Computed values

monoclinic Mn8P2Sb5As [Cm]
functional: r2SCAN meta-GGA
remark: doubtful: it relaxed to a cell whose proportions differ from the given one's by over 8%
atomic volume: 19.6 A^3/atom

trigonal LiMnIrO6 [P312]
functional: r2SCAN+rVV10
remark: doubtful: the run may have ended in a false, metastable or unconverged electronic or spin state
density of states within about 0.2 eV of the Fermi energy: 0.505 states/eV per atom
DOS spin polarization near EF: 67.20 %
maximum local spin moment: 2.526 μB